Crystal  Symmetry  Case  Theory  Energy relative to the unstrained structure [meV atom⁻¹]  Uniaxial stress σ (positive in tension) [GPa]
InGaAl2O6  #146  +1.6% [0001] uniaxial strain, lateral dimensions fixed  SevenNet-l3i5 (machine-learned potential)  2.499  4.908